First-principles data

DFT-r2SCAN run on LiNiF3 [R-3c] finished: net magnetic moment μ = 0.0 Bohr magnetons per atom
DFT-r2SCAN run on BaFe2Ge2 [I4/mmm] finished: net magnetic moment μ = 0.0 Bohr magnetons per atom
DFT-r2SCAN run on SiB2O5 [P212121] finished: net magnetic moment μ = 0.0 Bohr magnetons per atom
r²SCANh run on InGa2N3 [Imm2] finished: net magnetic moment μ = 0.0 Bohr magnetons per atom